Simulation summary

| Compound | Symmetry | Case | Functional | Remark | Lowest-formation-energy charge state in the dislocation core, EF at midgap [e] | Most stable charge state in the bulk with the Fermi level at mid-gap [e] | +1/0 charge-state transition energy at the dislocation core, referenced to the bulk valence band edge [eV] | 0/-2 charge-state transition energy at the dislocation core, referenced to the bulk valence band edge [eV] | ε(+2/+1) − E_VBM in the bulk [eV] | ε(+1/0) − E_VBM in the bulk [eV] |
|---|---|---|---|---|---|---|---|---|---|---|
| hexagonal AlN | P6_3mc, no. 186 | Ni interstitial at the c-type screw TD, [0001] Burgers vector, [0001] line, energetically preferred core among those found, defect–defect distance along the line 10.0 Å | HSE06 on r2SCAN geometries | not checked against measurements | 0.00 | 1 | 2.37 | 3.73 | 1.90 | 3.02 |